Crystal	Space group	Case	Functional	Result
La2FePd6	Fm-3m	elements: metals	DFT (r2SCAN)	energy cost of the most favourable interchange of two atoms of different species 0.75 eV
Cs2NiTe2S	P-1	-	r²SCAN+rVV10	computed electronic band gap 0.7 eV
Ca2HgSn	Fm-3m	neutral V_Hg center	r²SCAN+rVV10	total magnetic moment difference (cell with one vacancy minus perfect cell) 0.00 Bohr magnetons
Bi2PtSe2	P1	-	DFT (r2SCAN)	K0 39 GPa
BaPtSb	P6_3/mmc	(11-28) slab	DFT (r2SCAN)	WF 3.4 eV
Sr5Sn3	I4/mcm	-	DFT (r2SCAN)	modulus of elasticity in shear 21 GPa; Young's modulus E 50 GPa
SiB2O5	C2	-	DFT (r2SCAN)	self-trapping energy EST of a hole 0.86 eV; energy of the self-trapped hole level above the valence band maximum 2.27 eV
ScBr2	P6_3/mmc	(0001) slab	r²SCAN+D4	ionization potential 4.1 eV
KMnZnAs2	I-4m2	(001) slab	DFT (r2SCAN)	surface energy per unit area 0.3 J/m^2
Cd4Se3S	Pmn21	(010) surface	HSE06, as a correction to r²SCAN+rVV10	HSE06 E_vac − E_VBM at the most stable surface 6.38 eV; EA (HSE06) 4.60 eV
Hf2ZrTaO3NS4	P1	-	DFT (r2SCAN)	computed electronic band gap 2.5 eV
HgSn13Se26	P-1	-	r²SCAN+rVV10	K0 29 GPa
Ni4TiO6	Fddd	-	r²SCAN+U	net magnetization 0.0 μB/atom
Pd5Au4Al	Cmmm	-	DFT-PBEsol	modulus of elasticity in shear 38 GPa; Young's modulus E 107 GPa
Pd4Sb	C2/m	-	DFT (r2SCAN)	V/N 16 A^3/atom
KNbO2	P-6m2	-	DFT (r2SCAN)	formation enthalpy -2.3 eV atom⁻¹